DFT results

Co1 Si2 (Fm-3m, no. 225), Cl_Co by DFT (PBEsol) (remark: not checked against measurements) -> formation energy relative to the most stable Cl site in the extreme Co-rich limit, where a native defect has zero formation energy 0.13 eV, formation energy relative to the most stable Cl site in the extreme Si-rich limit, where a native defect has zero formation energy 0.00 eV, formation energy relative to the most stable Cl site, at the midpoint of the chemical potential range 0.00 eV
Al3 Ti1 (I4/mmm, no. 139), off-center Cl on the Ti site, D022 structure by RPBE (remark: not checked against measurements) -> formation energy relative to the most stable Cl site in the extreme Al-rich limit, where a native defect has zero formation energy 0.00 eV, formation energy relative to the most stable Cl site in the extreme Ti-rich limit, where a native defect has zero formation energy 1.86 eV, formation energy relative to the most stable Cl site, at the midpoint of the chemical potential range 0.66 eV
Al3 Zr1 (Pm-3m, no. 221), off-center Cl on the Al site by RPBE (remark: not checked against measurements) -> formation energy relative to the most stable Cl site in the extreme Al-rich limit, where a native defect has zero formation energy 1.25 eV, formation energy relative to the most stable Cl site in the extreme Zr-rich limit, where a native defect has zero formation energy 0.00 eV, formation energy relative to the most stable Cl site, at the midpoint of the chemical potential range 0.51 eV
Ni2 Si1 (Pnma, no. 62), Cl_i by RPBE (remark: not checked against measurements) -> formation energy relative to the most stable Cl site in the extreme Ni-rich limit, where a native defect has zero formation energy 3.39 eV, formation energy relative to the most stable Cl site in the extreme Si-rich limit, where a native defect has zero formation energy 2.01 eV, formation energy relative to the most stable Cl site, at the midpoint of the chemical potential range 2.36 eV
cubic Rh (Fm-3m, No. 225), substitutional Cl dopant by RPBE (remark: not checked against measurements) -> formation energy relative to the most stable Cl site 0.00 eV
Al3 Pd2 (P-3m1, no. 164), off-center Cl on the Pd site by r2SCAN meta-GGA (remark: not checked against measurements) -> formation energy relative to the most stable Cl site in the extreme Pd-rich limit, where a native defect has zero formation energy 0.09 eV, formation energy relative to the most stable Cl site in the extreme Al-rich limit, where a native defect has zero formation energy 0.00 eV, formation energy relative to the most stable Cl site, at the midpoint of the chemical potential range 0.00 eV
Al1 Zr3 (Pm-3m, no. 221), Cl_i by DFT (PBEsol) (remark: not checked against measurements) -> formation energy relative to the most stable Cl site in the extreme Zr-rich limit, where a native defect has zero formation energy 0.83 eV, formation energy relative to the most stable Cl site in the extreme Al-rich limit, where a native defect has zero formation energy 0.56 eV, formation energy relative to the most stable Cl site, at the midpoint of the chemical potential range 0.34 eV
Cu (Fm-3m, no. 225), Cl_Cu by RPBE (remark: not checked against measurements) -> formation energy relative to the most stable Cl site 0.00 eV
Pt1 Si1 (Pnma, no. 62), Cl_i by r2SCAN meta-GGA (remark: not checked against measurements; the crystal distorts easily, so it may depend on the cell; a host atom left its site as it relaxed) -> formation energy relative to the most stable Cl site in the extreme Pt-rich limit, where a native defect has zero formation energy 3.08 eV, formation energy relative to the most stable Cl site in the extreme Si-rich limit, where a native defect has zero formation energy 2.63 eV, formation energy relative to the most stable Cl site, at the midpoint of the chemical potential range 2.80 eV
Ir (Fm-3m), interstitial Cl by RPBE (remark: not checked against measurements; may not be converged with the cell's size) -> formation energy relative to the most stable Cl site 3.61 eV
Al1 Cu1 (C2/m, no. 12), off-center Cl on the Al site, the 2d Al site, cell with β = 125° by DFT (PBEsol) (remark: not checked against measurements) -> formation energy relative to the most stable Cl site in the extreme Cu-rich limit, where a native defect has zero formation energy 0.37 eV, formation energy relative to the most stable Cl site in the extreme Al-rich limit, where a native defect has zero formation energy 1.13 eV, formation energy relative to the most stable Cl site, at the midpoint of the chemical potential range 0.66 eV
Ca1 Si1 (Cmcm, no. 63), off-center Cl on the Si site by DFT (PBEsol) (remark: not checked against measurements) -> formation energy relative to the most stable Cl site in the extreme Ca-rich limit, where a native defect has zero formation energy 0.00 eV, formation energy relative to the most stable Cl site in the extreme Si-rich limit, where a native defect has zero formation energy 0.72 eV, formation energy relative to the most stable Cl site, at the midpoint of the chemical potential range 0.00 eV
Al5 Mo1 (R-3c, no. 167), off-center Cl on the Al site, the 18e Al site by r2SCAN meta-GGA (remark: not checked against measurements) -> formation energy relative to the most stable Cl site in the extreme Al-rich limit, where a native defect has zero formation energy 1.05 eV, formation energy relative to the most stable Cl site in the extreme Mo-rich limit, where a native defect has zero formation energy 0.00 eV, formation energy relative to the most stable Cl site, at the midpoint of the chemical potential range 0.00 eV
Hf1 Si2 (Cmcm, no. 63), Cl_Si, the 4c Si site whose nearest neighbor is Si at 2.39 Å by r2SCAN meta-GGA (remark: not checked against measurements) -> formation energy relative to the most stable Cl site in the extreme Hf-rich limit, where a native defect has zero formation energy 0.02 eV, formation energy relative to the most stable Cl site in the extreme Si-rich limit, where a native defect has zero formation energy 0.02 eV, formation energy relative to the most stable Cl site, at the midpoint of the chemical potential range 0.02 eV
Al8Mo3 (C2/m), Cl substituting for Al, the 4i Al site whose nearest neighbor is Mo at 2.55 Å, cell with β = 101° by r2SCAN meta-GGA (remark: not checked against measurements) -> formation energy relative to the most stable Cl site in the extreme Al-rich limit, where a native defect has zero formation energy 2.99 eV, formation energy relative to the most stable Cl site in the extreme Mo-rich limit, where a native defect has zero formation energy 0.47 eV, formation energy relative to the most stable Cl site, at the midpoint of the chemical potential range 1.08 eV
Al1 Cu3 (Pmmn, no. 59), Cl_Cu, the 2b Cu site, with the a axis shorter than b by DFT (PBEsol) (remark: not checked against measurements) -> formation energy relative to the most stable Cl site in the extreme Cu-rich limit, where a native defect has zero formation energy 0.36 eV, formation energy relative to the most stable Cl site in the extreme Al-rich limit, where a native defect has zero formation energy 0.00 eV, formation energy relative to the most stable Cl site, at the midpoint of the chemical potential range 0.00 eV